At the DFT-LDA level, Rb2NiBr5 (I4mm) (on the lattice of Cs2NiBr5) shows a magnetic moment of 0.12 μB per atom.
At the DFT (PBEsol) level, tetragonal MgFePt₂ (P4/mmm) (biaxial ε∥ = +1%, (001) plane) shows a magnetic moment of 0.87 μB per atom.
According to hybrid DFT (HSE06), Eu2PdCuP2 (P-6m2) (on the lattice of Ca2PdCuP2) has a magnetic moment of 2.30 μB per atom.
At the LDA+SOC level, tetragonal Co₄Ni₅ (I4/mmm) shows a magnetic moment of 1.04 μB per atom.